{"formula": "atomic O on Si-terminated Mo3Si(110) with 11.8 O per nm² preadsorbed", "case": "supercell area of 1.35 nm²", "xc": "rev-vdW-DF2", "remark": "the surface itself rearranges; the layer has a lower arrangement that the search missed", "shortest bond from adsorbate O to surface Si [Å]": 1.59, "shortest bond from adsorbate O to surface Mo [Å]": 2.12}